Simulation summary

Ti_Hf (site 2 of 2) in C₆Hf₃NbTa₂ in P3̄m1 (1 in 9) was studied in r2SCAN, where its a-axis length equals 3.202 Å, its lattice constant c equals 15.74 Å, its average distance from the dopant site to its 6 nearest neighbors equals 2.257 Å and its atomic volume change ΔΩ/Ω0 equals -0.938 %.